[DFT-PBEsol] TiW3 in Fm-3m: atomic volume = 15.5 Å³/atom
[r2SCAN+rVV10] Zn₂ScSbO₆ in R3: atomic volume = 11.0 Å³/atom